amorphous SiO2 with a methylated surface, used as a model of SiOCH, having 2.8 Si-CH3 and 1.4 OH per square nanometer, dicarbonyl(cyclopentadienyl)(ethyl)ruthenium adsorbed on a full inhibitor layer of acetic acid (bound by AcOH + OH* → C2H3O2* + H2O; 0.7 per nm²), 1.45 nm² supercell by optB88-vdW//r²SCAN+rVV10 (remark: not checked against measurements; one patch of a glass that a learned potential made; the slab may have a lower form) → molecular adsorption energy (negative if bound) -0.75 eV